Computed values

[r2SCAN] Ta6WRu5 (space group No. 71): per-atom electron population of the occupied Ta(5d) states = 3.8, tantalum 5d band centre (filled states only, Fermi level at zero) = -3.56 eV, per-atom electron population of the occupied W(5d) states = 5.2, tungsten 5d band centre (filled states only, Fermi level at zero) = -2.97 eV, per-atom electron population of the occupied Ru(4d) states = 7.3, ruthenium 4d band centre (filled states only, Fermi level at zero) = -3.63 eV
[r2SCAN] Sc2Ni3Zn (space group No. 194): per-atom electron population of the occupied Sc(3d) states = 2.0, scandium 3d band centre (filled states only, Fermi level at zero) = -2.19 eV, per-atom electron population of the occupied Ni(3d) states = 8.9, nickel 3d band centre (filled states only, Fermi level at zero) = -2.09 eV, per-atom electron population of the occupied Zn(3d) states = 9.9, zinc 3d band centre (filled states only, Fermi level at zero) = -7.44 eV
[r2SCAN+rVV10] spinel CdSc2Se4: per-atom electron population of the occupied Cd(4d) states = 10, band center ε_4d − E_VBM of occupied Cd states = -8.18 eV, per-atom electron population of the occupied Sc(3d) states = 1.6, per-atom electron population of the occupied Se(4p) states = 4.9, band center ε_4p − E_VBM of occupied Se states = -2.17 eV
[r2SCAN] Ce3PdPt2TlPb2 (space group Amm2): per-atom electron population of the occupied Pt(5d) states = 8.9, platinum 5d band centre (filled states only, Fermi level at zero) = -3.41 eV, per-atom electron population of the occupied Tl(6s) states = 1.3, thallium 6s band centre (filled states only, Fermi level at zero) = -6.93 eV, per-atom electron population of the occupied Tl(6p) states = 2.0, thallium 6p band centre (filled states only, Fermi level at zero) = -2.29 eV
[r2SCAN+rVV10] C13H10CdFNO5 (space group No. 2): per-atom electron population of the occupied N(2p) states = 3.7, band center ε_2p − E_VBM of occupied N states = -4.33 eV, per-atom electron population of the occupied H(1s) states = 0.6, band center ε_1s − E_VBM of occupied H states = -5.71 eV, per-atom electron population of the occupied Cd(4d) states = 10, band center ε_4d − E_VBM of occupied Cd states = -6.09 eV
[r2SCAN] FePd9Sb2 (space group No. 123): per-atom electron population of the occupied Fe(3d) states = 6.3, iron 3d band centre (filled states only, Fermi level at zero) = -4.23 eV, per-atom electron population of the occupied Pd(4d) states = 9.4, palladium 4d band centre (filled states only, Fermi level at zero) = -3.02 eV, per-atom electron population of the occupied Sb(5s) states = 1.6, antimony 5s band centre (filled states only, Fermi level at zero) = -10.05 eV
[r2SCAN+rVV10] IrWTe4 (space group No. 8): per-atom electron population of the occupied Ir(5d) states = 7.9, band center ε_5d − E_VBM of occupied Ir states = -3.66 eV, per-atom electron population of the occupied W(5d) states = 5.1, band center ε_5d − E_VBM of occupied W states = -2.96 eV, per-atom electron population of the occupied Te(5s) states = 1.8, band center ε_5s − E_VBM of occupied Te states = -11.91 eV
[r2SCAN+rVV10] C8H12N2O4S2Zn (space group No. 4): per-atom electron population of the occupied C(2p) states = 2.6, band center ε_2p − E_VBM of occupied C states = -5.81 eV, per-atom electron population of the occupied O(2p) states = 4.8, band center ε_2p − E_VBM of occupied O states = -3.70 eV, per-atom electron population of the occupied S(3p) states = 4.1, band center ε_3p − E_VBM of occupied S states = -2.22 eV
[r2SCAN] ScRu2Sn (space group P4/mmm): per-atom electron population of the occupied Sc(3d) states = 1.7, scandium 3d band centre (filled states only, Fermi level at zero) = -1.78 eV, per-atom electron population of the occupied Ru(4d) states = 7.6, ruthenium 4d band centre (filled states only, Fermi level at zero) = -1.74 eV, per-atom electron population of the occupied Sn(5s) states = 1.2, tin 5s band centre (filled states only, Fermi level at zero) = -8.25 eV
[r2SCAN] Ca2PtGeSi2 (space group No. 69): per-atom electron population of the occupied Pt(5d) states = 9.2, platinum 5d band centre (filled states only, Fermi level at zero) = -3.52 eV, per-atom electron population of the occupied Ge(4s) states = 1.5, germanium 4s band centre (filled states only, Fermi level at zero) = -8.88 eV, per-atom electron population of the occupied Ge(4p) states = 3.4, germanium 4p band centre (filled states only, Fermi level at zero) = -2.97 eV
[r2SCAN+rVV10] C5H9N2O4P (space group No. 4): per-atom electron population of the occupied C(2p) states = 2.8, band center ε_2p − E_VBM of occupied C states = -5.31 eV, per-atom electron population of the occupied H(1s) states = 0.6, band center ε_1s − E_VBM of occupied H states = -7.00 eV, per-atom electron population of the occupied P(3p) states = 1.1, band center ε_3p − E_VBM of occupied P states = -5.79 eV
[r2SCAN] SrCaInAl (space group F-43m): per-atom electron population of the occupied In(5s) states = 1.6, indium 5s band centre (filled states only, Fermi level at zero) = -5.27 eV, per-atom electron population of the occupied In(5p) states = 2.7, indium 5p band centre (filled states only, Fermi level at zero) = -1.41 eV, per-atom electron population of the occupied Al(3p) states = 2.6, aluminum 3p band centre (filled states only, Fermi level at zero) = -1.32 eV
[r2SCAN+rVV10] C12H16N2O6S2 (space group No. 14): per-atom electron population of the occupied N(2p) states = 3.9, band center ε_2p − E_VBM of occupied N states = -7.51 eV, per-atom electron population of the occupied S(3p) states = 1.5, band center ε_3p − E_VBM of occupied S states = -6.85 eV
[r2SCAN] La2NiZn5 (space group No. 63): per-atom electron population of the occupied Zn(3d) states = 10, zinc 3d band centre (filled states only, Fermi level at zero) = -7.35 eV
[r2SCAN+U] LiNiO2 (space group No. 12): per-atom electron population of the occupied Ni(3d) states = 8.1, band center ε_3d − E_VBM of occupied Ni states = -3.77 eV, per-atom electron population of the occupied O(2p) states = 5.1, band center ε_2p − E_VBM of occupied O states = -3.51 eV
[r2SCAN+rVV10] In2Se5 (space group No. 87): per-atom electron population of the occupied In(5s) states = 1.0, band center ε_5s − E_VBM of occupied In states = -5.66 eV, per-atom electron population of the occupied In(5p) states = 1.6, per-atom electron population of the occupied Se(4p) states = 4.3, band center ε_4p − E_VBM of occupied Se states = -2.34 eV
[r2SCAN] RaSrBiCmO6 (space group P-1): Cm 5f electron count per atom (filled states) = 7.1, centroid of the occupied Cm 5f PDOS (VBM set to zero) = -1.07 eV, per-atom electron population of the occupied O(2p) states = 5.0, band center ε_2p − E_VBM of occupied O states = -2.63 eV
[r2SCAN] La2OS2 (space group No. 62): per-atom electron population of the occupied La(5d) states = 1.5, band center ε_5d − E_VBM of occupied La states = -2.50 eV, per-atom electron population of the occupied La(4f) states = 0.2, band center ε_4f − E_VBM of occupied La states = -1.40 eV, per-atom electron population of the occupied O(2p) states = 4.7, band center ε_2p − E_VBM of occupied O states = -2.43 eV
[r2SCAN+rVV10] Cu9In11Se20 (space group No. 82): per-atom electron population of the occupied Cu(3d) states = 9.8, band center ε_3d − E_VBM of occupied Cu states = -2.59 eV, per-atom electron population of the occupied In(5s) states = 1.1, band center ε_5s − E_VBM of occupied In states = -6.84 eV, per-atom electron population of the occupied In(5p) states = 1.5, per-atom electron population of the occupied Se(4p) states = 4.6
[r2SCAN+rVV10] C8H9FN6O (space group No. 2): per-atom electron population of the occupied N(2p) states = 3.8, band center ε_2p − E_VBM of occupied N states = -4.84 eV, per-atom electron population of the occupied F(2p) states = 5.2, band center ε_2p − E_VBM of occupied F states = -6.43 eV
[r2SCAN] Sc3RhZn2 (space group No. 65): per-atom electron population of the occupied Sc(3d) states = 2.0, scandium 3d band centre (filled states only, Fermi level at zero) = -1.90 eV, per-atom electron population of the occupied Rh(4d) states = 8.4, rhodium 4d band centre (filled states only, Fermi level at zero) = -2.78 eV, per-atom electron population of the occupied Zn(3d) states = 9.9, zinc 3d band centre (filled states only, Fermi level at zero) = -7.32 eV
[r2SCAN] kyawthuite (BiSbO4) (space group No. 15): per-atom electron population of the occupied Sb(5p) states = 1.1, band center ε_5p − E_VBM of occupied Sb states = -4.91 eV, per-atom electron population of the occupied O(2p) states = 5.0, band center ε_2p − E_VBM of occupied O states = -2.78 eV
[r2SCAN] ThRuIn (space group No. 12): per-atom electron population of the occupied In(5s) states = 1.1, indium 5s band centre (filled states only, Fermi level at zero) = -6.00 eV, per-atom electron population of the occupied In(5p) states = 2.0, indium 5p band centre (filled states only, Fermi level at zero) = -2.40 eV
[r2SCAN] orthorhombic LaP5O14: per-atom electron population of the occupied O(2p) states = 4.9, band center ε_2p − E_VBM of occupied O states = -2.93 eV